Calculated properties

Li7 Nb1 O6 [#146], (0001)-plane biaxial strain: +2% / vdW-DF-cx (remark: doubtful) / mean electron effective mass: 2.65 electron masses
O4 Sc1 Ta1 [#115], constrained to the YTaO₄ lattice / DFT (PBEsol) (remark: doubtful) / mean electron effective mass: 0.67 electron masses
Ba1 O6 Sr1 Ti2 [#123] / DFT (r2SCAN) / mean electron effective mass: 0.62 electron masses
TiO2 [Fm-3m], on the lattice of ZrO2 / DFT (PBE) / mean electron effective mass: 0.97 electron masses [experiment: unstrained TiO2 (anatase, I41/amd): electron mass 1 m_e (smallest effective mass, slightly oxygen-deficient)]
Li2 Nb1 O6 Ta1 [#83] / BLYP+U (remark: doubtful) / mean electron effective mass: 0.48 electron masses
Cd2 Ge1 O6 Sn1 [#146] / PBE+D3 / mean electron effective mass: 0.14 electron masses
In1 N2 Y1 [#166] / rev-vdW-DF2 / mean electron effective mass: 0.16 electron masses
Al4 Mg1 O8 Zn1 [#216], pressurized to 20 GPa / DFT (PBE) / mean electron effective mass: 0.39 electron masses
Al1 Ga4 In1 N6 [#8], [100], [010] shear strain component = +1.5% / DFT (PBE) / mean electron effective mass: 0.16 electron masses
Al1 As2 In2 P1 [#156] / WC / mean electron effective mass: 0.04 electron masses
Ba3 Nb2 O9 Sr1 [#194], uniaxially strained by -1.5% along [11̄00] / DFT (PBEsol) (remark: doubtful) / mean electron effective mass: 1.57 electron masses
GaTaO4 [Cmc21] / DFT (PBE) / mean electron effective mass: 0.67 electron masses
Al1 Nb1 O4 [#14], pressurized to 9 GPa / DFT (r2SCAN) / mean electron effective mass: 1.09 electron masses
P2Se5 [Fdd2], +1.2% biaxial strain in the (100) plane / optB88-vdW (remark: doubtful: the gap is so narrow that the bands may be inverted) / mean electron effective mass: 0.67 electron masses
Al2 As1 P1 [#160], pressurized to 8 GPa / DFT (PBEsol) / mean electron effective mass: 0.29 electron masses
Mo1 S2 Se2 W1 [#6], +3% biaxial strain in (001), no Poisson relaxation / GFN1-xTB (tight binding) (remark: doubtful: it relaxed to a cell whose proportions differ from the given one's by over 8%) / mean electron effective mass: 0.74 electron masses
C1 Si1 [#187], uniaxially strained by +2% along [11̄00] / r2SCAN+rVV10 / mean electron effective mass: 0.41 electron masses [experiment: unstrained C1 Si1 (phase not stated): electron mass 0.6 m_e]
NiCoF2Cl2 [Cmmm] / DFT (PBE) (remark: doubtful: the gap is so narrow that the bands may be inverted) / mean electron effective mass: 3.82 electron masses
Sn2SSe3, sheet / r2SCAN+rVV10 (remark: doubtful) / mean electron effective mass: 0.34 electron masses
Pb3 S2 Se2 Sr1 [#166] / WC / mean electron effective mass: 0.18 electron masses
Br2 Hf1 N2 Zr1, atomically thin sheet, uniaxial ΔL/L0 = +3% along the in-plane direction orthogonal to a shortest lattice vector / DFT (r2SCAN) / mean electron effective mass: 0.57 electron masses
Cd4 S3 Te1 [#38] / DFT (PBE) (remark: doubtful: the gap is so narrow that the bands may be inverted) / mean electron effective mass: 0.08 electron masses
Cl4 Zr1 [#13] / PBE+D3(BJ) (remark: doubtful) / mean electron effective mass: 3.22 electron masses
WGePbO6 [P2], at 2 GPa / DFT (PBEsol) (remark: doubtful) / mean electron effective mass: 1.87 electron masses
Al8 As7 Sb1 [#6], uniaxially strained by -2.4% along [010] / DFT (PBEsol) / mean electron effective mass: 0.29 electron masses
Hg2Zn6S7Se [P3m1] / DFT (PBE) / mean electron effective mass: 0.11 electron masses
Ge2 S1 Se1 [#166] / optB88-vdW (remark: doubtful: the gap is so narrow that the bands may be inverted) / mean electron effective mass: 0.11 electron masses
zinc-blende GaP [F-43m], -2% uniaxial strain along [110] / DFT (LDA) / mean electron effective mass: 0.29 electron masses [experiment: unstrained GaP (zincblende, F-43m): electron mass 0.35 m_e]
Mg1 O8 Sn1 V2 [#38] / DFT (PBE) (remark: doubtful) / mean electron effective mass: 1.36 electron masses
ZrTiO4 [Pmn21], +2% biaxial strain in the (001) plane / DFT (r2SCAN) / mean electron effective mass: 0.98 electron masses
Al2 In1 N5 Sc2 [#166], [112̄0], [11̄00] shear strain component = +1.5% / DFT (PBE) (remark: doubtful) / mean electron effective mass: 0.41 electron masses
Cs1 I1 [#225], +3% biaxial strain in (001), no Poisson relaxation / DFT (PBE) / mean electron effective mass: 0.36 electron masses [experiment: unstrained Cs1 I1 (CsCl type, Pm-3m): electron mass 0.96 m_e (polaron mass)]